[TASK] Na3VSSe3 (R3m): average electron effective mass = 4.09 m0
[r2SCAN meta-GGA] In2GaAlO6 (Cm), +1% biaxial strain parallel to (010), zero out-of-plane strain: average electron effective mass = 0.26 m0
[r2SCAN meta-GGA] Mg2SnO4 (magnesium orthostannate) (C2/m), uniaxial [100] strain of +1.5%: average electron effective mass = 0.32 m0
[r2SCAN meta-GGA] Cu2MnSiS3Se (Cm): average electron effective mass = 1.73 m0
[HSE06+D3] LaFCl2 (R3m), +1% uniaxial strain along [1-100]: average electron effective mass = 1.28 m0
[GGA-PBEsol] Pb3Hg2ZnTe6 (Cm): average electron effective mass = 0.32 m0
[r2SCAN meta-GGA] orthorhombic zinc silicon nitride (Pna2_1), [001]–[100] shear strain: +1.5%: average electron effective mass = 0.34 m0
[r2SCAN meta-GGA] TiSi2O6 (C222), at a pressure of 5 GPa (remark: doubtful): average electron effective mass = 3.10 m0
[GGA-PBEsol] CdIn4P4S (R3m), +2% biaxial strain parallel to (0001), zero out-of-plane strain: average electron effective mass = 0.04 m0
[GLLB-SC] Pb2AlNbO6 (Fm-3m), uniaxial [110] strain of +1.2%: average electron effective mass = 0.72 m0
[DFT-LDA] LiSeAsO (Cm): average electron effective mass = 0.16 m0
[r2SCAN meta-GGA] SrCa2WN4 (Pmn2_1): average electron effective mass = 0.80 m0